Calculated properties

Formula; Symmetry; Method; Shear modulus μ [GPa]; Young's modulus [GPa]
Ca14Ti13H4O38; Pm; r2SCAN+U; 84; 212
Li2CaMgAl2N4; P1; DFT-r2SCAN; 80; 197
Cu2AlSi4O11(OH); P1; r2SCAN+U+rVV10; 35; 86
CsAgZrS3; P21/m; DFT-r2SCAN; 19; 49
Bi11Te10Se4Cl6; R-3m; r2SCAN+rVV10; 12; 32
LuHgHf2N2; P63/mmc; DFT-r2SCAN; 107; 265
BiInSn6Te8; P42/mmc; DFT-r2SCAN; 27; 67
Ni24OsSi7; Pm-3m; DFT-r2SCAN; 112; 291
Ag4(SO4)Te; P213; DFT-r2SCAN; 16; 43
Bi4CrWO12; C2; r2SCAN+U; 37; 93
SrGe; P212121; DFT-PBEsol; 23; 57
Rb2TiF6 (rubidium hexafluorotitanate); P-3m1; r2SCAN+U+rVV10; 19; 47